r2SCAN molecular dynamics predicts that the Mg recoil in MgO (No. 225) (E_PKA = 81 eV, one run, T = 0 K, 184 atoms, CN = 6 (O), initial velocity along [-1 -0.15 0.14], 12° off the PKA→bonded neighbor vector, impact parameter b = 0.4 Å to O 2.0 Å ahead) has a potential energy over the perfect crystal's (at 386.69 fs) of 19.83 eV and a potential energy over the perfect crystal's (at 577.93 fs) of 15.70 eV.
HISS gives H interstitial in amorphous Ga-Zn-O (Ga:Zn = 1:1) (remark: a learned potential made the glass; not checked against measurements) a standard deviation over sites of the transition level (+1/-1, counting only the hydride at -1) of 0.20 eV.
scalar-relativistic MP2 gives a two-atom system of uncharged Ba and Re in free space (lowest-energy state found, classical scattering from the repulsive branch, as a function of c.m. collision energy) (remark: not checked against measurements; far from CCSD(T), as second order isn't enough) a momentum-transfer cross section (at 100 eV) of 5.67 Å² and a momentum-transfer cross section (at 300 eV) of 3.78 Å².
r2SCAN on r2SCAN+rVV10 geometries predicts that a surface Cu atom (bonded to 9 Cu, and to N of the adsorbate; 0.2 Å above the adsorbate-free surface's top heavy atom) beside intact adsorbed pyridine on bare Cu(111) (coverage 1.14 per nm²) has a Bader charge of Cu (ground state) of 0.17 e and a Bader charge of Cu (with the core hole, counting its charge) of 0.67 e.
transition-state theory on PBE0-D3(BJ) with Lindemann falloff predicts that the gas-phase reaction Al(CH3CH(CH2)CH3)2Cp → Al(CH3CH(CH2)CH3)(CH3)Cp + CH3CHCH2 (remark: the same calculation in ωB97M-V missed its lab check on main-group rates; a bond opens before this saddle, over an unknown barrier) has a log10 of an upper bound on the rate constant in s⁻¹ (300 °C, in 100 Pa of N2) of -3.4.
scalar-relativistic r2SCAN predicts that a two-atom system of uncharged Zn and Xe in free space (lowest unrestricted SCF solution located) has an expectation value of S² (2.2 Å apart) of 0.00, an expectation value of S² (2.4 Å apart) of 0.00, an expectation value of S² (2.6 Å apart) of 0.00, an expectation value of S² (2.8 Å apart) of 0.00, an expectation value of S² (3 Å apart) of 0.00 and an expectation value of S² (3.25 Å apart) of 0.00.
CCSD(T)//ωB97X-D3(BJ) predicts that I⁺ fragment ion production via e⁻ + InOI → InO + I⁺ + 2e⁻ in the gas phase (remark: not checked against measurements) has a thermochemical threshold energy at 0 K of 12.51 eV.
r2SCAN on r2SCAN+rVV10 geometries predicts that Ta_Hf at the 180° domain wall on (010) in polar orthorhombic Hf0.5Zr0.5O2 (space group Pca2_1) (Pbca-like wall with tetragonal mode reversed and polar layers in registry, layered cation order along c, q = +1, defect at (0, 0, 0) in the nonpolar parent cell, one defect per 53 Å² of wall, wall motion with O passing through the cation plane) (remark: not checked against measurements) has a barrier for the same area of wall without the defect of 0.774 eV.
transition-state theory on optB88-vdW//r2SCAN+rVV10 gives the reaction Mo(PhEt)2 → C16H19Mo* + H* (by C-H scission; Mo(PhEt)2 = bis(ethylbenzene)molybdenum) at a full inhibitor layer of acetic acid (bound by AcOH → C2H3O* + O* + ½ H2; 3.9 per nm²) on clean Mo(110) (1.54 nm² surface unit cell, gas-phase pressure of 10 Pa) (remark: not checked against measurements; its electronic state is in doubt; with estimated vibrations) a Arrhenius activation energy of the reaction from the adsorbed state (250 °C) of 2.49 eV and a log10 of the rate constant of the reaction from the adsorbed state in s⁻¹ (250 °C) of -11.5.
r2SCAN ΔSCF predicts that P on O's site in α-quartz SiO2 (P3221) (charge -1, atom: P with 2 Si at 2.09 to 2.10 Å, part of the defect) (remark: such values missed their lab check, which had only other elements) has a core-level P 2p binding-energy shift (relative to P on Si's site at charge +1) of -10.75 eV, an initial-state part of the P 2p shift (relative to P on Si's site at charge +1) of -9.62 eV and a final-state (screening) part of the P 2p shift (relative to P on Si's site at charge +1) of -1.13 eV.
optB88-vdW//r2SCAN+rVV10 gives the reaction Mo(NtBu)2(NMe2)2 → Mo(NtBu)2(NMe2)* + NMe2* (Mo(NtBu)2(NMe2)2 = bis(tert-butylimido)bis(dimethylamido)molybdenum) on clean TiN(100) (1.78 nm² supercell) (remark: r2SCAN+rVV10 missed its lab check on barriers) an activation barrier (from the adsorbed state) of 1.32 eV and a transition-state energy (relative to the separated reactants) of -2.62 eV.
r2SCAN+rVV10 gives magnesium-doped ZrO2 in the polar Pca2_1 phase, Mg on 9.38% of cation sites with compensating V_O on 4.69% of O sites (zero stress, single Zr29Mg3O61 SQS, single domain, axis 1 ∥ long axis, axis 3 ∥ P (fluorite reference)) (remark: not checked against measurements; a more distorted form of the stress-free polar phase is lower) an elastic constant C11 of 307 GPa, an elastic constant C22 of 370 GPa, an elastic constant C33 of 356 GPa, an elastic constant C23 of 121 GPa, an elastic constant C13 of 90 GPa and an elastic constant C12 of 124 GPa.